Compound  Space group  Method  E_f [eV/atom]
rhombohedral ordered GaSn₀.₅Si₀.₅Se  R3m, No. 160  r²SCAN+rVV10  -0.3